Calculated properties

TiSnS4 in No. 156 / r2SCAN+D3(BJ) / lowest zone-center optical phonon frequency (negative if imaginary) 26.73 cm-1
Pb3CGe2 in I-4m2 / DFT-HSE06 / lowest zone-center optical phonon frequency (negative if imaginary) 30.12 cm-1
KBr3 in No. 2 / DFT-HSE06 / lowest zone-center optical phonon frequency (negative if imaginary) 17.13 cm-1
In3GaAs4 in No. 25 / DFT-PBEsol / lowest zone-center optical phonon frequency (negative if imaginary) 46.83 cm-1 / average lattice thermal conductivity at room temperature 14.40 W/(m·K) / directionally averaged lattice thermal conductivity at room temperature without isotope scattering 14.44 W/(m·K) [expt.: Ga0.25In0.75As (alloy, F-43m): thermal conductivity = 0.08 W/(cm K) (polycrystal, 300 K)]